Simulation summary

r2SCAN with HSE06 band edges predicts that the crystalline IrV/amorphous HfSiO₄ interface, interfacial oxygen 2 nm⁻² (remark: a learned potential made the glass; doubtful) has a hole barrier of 4.119 eV. r2SCAN with HSE06 band edges predicts that the IrTi/amorphous HfSiO₄ interface (remark: a learned potential made the glass; doubtful) has a hole barrier of 4.633 eV. r2SCAN with hybrid band edges predicts that amorphous Sm0.8Nb0.2O1.7 on GaN (remark: a learned potential made the glass; 4f levels left out) has a hole barrier of 1.104 eV. r2SCAN with hybrid band edges predicts that amorphous Ho0.5Sr0.5O1.07N0.12 on GaN (remark: a learned potential made the glass; 4f levels left out) has a hole barrier of -0.625 eV. r2SCAN with HSE06 band edges predicts that the Co₃Ru/amorphous ZrO₂ interface (remark: a learned potential made the glass; doubtful) has a hole barrier of 3.403 eV. r2SCAN+rVV10 with HSE06 band edges gives a W(110) contact to monolayer BiOBr (remark: this method failed a lab check: a barrier's change between two contacts, against spectra) a hole barrier of 3.656 eV. r2SCAN with hybrid band edges predicts that a 4H-SiC channel with an amorphous Ta₀.₇Si₀.₃O₂.₃₅ dielectric (remark: a learned potential made the glass) has a hole barrier of 2.485 eV. r2SCAN with hybrid band edges gives a GaN channel with an amorphous Ge₀.₆Al₀.₄O₁.₈ dielectric (remark: a learned potential made the glass) a hole barrier of 2.061 eV. r2SCAN with HSE06 band edges predicts that the crystalline MoC/amorphous HfSiO₄ interface, interfacial oxygen 2 nm⁻² (remark: a learned potential made the glass; doubtful) has a hole barrier of 4.339 eV. r2SCAN with HSE06 band edges gives the crystalline MoWN₂/amorphous HfSiO₄ interface (remark: a learned potential made the glass; doubtful) a hole barrier of 4.061 eV. r2SCAN with hybrid band edges gives a GaN channel with an amorphous La₀.₉B₀.₁O₁.₅ dielectric (remark: a learned potential made the glass) a hole barrier of 0.414 eV. r2SCAN with hybrid band edges predicts that a GaN channel with an amorphous Zn₀.₉Ta₀.₁O₀.₇N₀.₃ dielectric (remark: a learned potential made the glass) has a hole barrier of 0.027 eV. r2SCAN with HSE06 band edges gives the crystalline Pt₃W/amorphous HfO₂ interface (remark: a learned potential made the glass; doubtful) a hole barrier of 3.198 eV. r2SCAN with HSE06 band edges gives the crystalline Pd₃Al/amorphous ZrO₂ interface, interfacial oxygen 7 nm⁻² (remark: a learned potential made the glass; doubtful) a hole barrier of 2.388 eV. r2SCAN with HSE06 band edges gives the crystalline Ta₃Ir/amorphous Al₂O₃ interface, interfacial oxygen 2 nm⁻² (remark: a learned potential made the glass; doubtful) a hole barrier of 4.066 eV. r2SCAN with HSE06 band edges gives the crystalline HfWN₂/amorphous HfO₂ interface, interfacial oxygen 2 nm⁻² (remark: a learned potential made the glass; doubtful) a hole barrier of 3.996 eV. r2SCAN with HSE06 band edges predicts that the BeTa/amorphous HfO₂ interface (remark: a learned potential made the glass; doubtful) has a hole barrier of 4.187 eV. r2SCAN with HSE06 band edges predicts that the Co₃Mg/amorphous HfO₂ interface (remark: a learned potential made the glass; doubtful) has a hole barrier of 4.313 eV. r2SCAN with HSE06 band edges predicts that crystalline Pt3Nb on amorphous Al2O3 with 2 O/nm² between them (remark: a learned potential made the glass; doubtful) has a hole barrier of 3.093 eV. r2SCAN with HSE06 band edges gives the W₃Pt/amorphous ZrO₂ interface (remark: a learned potential made the glass; doubtful) a hole barrier of 3.72 eV. r2SCAN with HSE06 band edges predicts that the Os₃Ru/amorphous HfO₂ interface (remark: a learned potential made the glass; doubtful) has a hole barrier of 3.437 eV. r2SCAN with HSE06 band edges predicts that the largely disordered BeTl/amorphous Al₂O₃ interface (remark: a learned potential made the glass; doubtful) has a hole barrier of 4.481 eV. r2SCAN with HSE06 band edges predicts that the crystalline NbZrC₂/amorphous Al₂O₃ interface, interfacial oxygen 2 nm⁻² (remark: a learned potential made the glass; doubtful) has a hole barrier of 4.504 eV. r2SCAN with HSE06 band edges predicts that crystalline TiN on amorphous HfO2 with 2 O/nm² between them (remark: a learned potential made the glass; doubtful) has a hole barrier of 3.735 eV.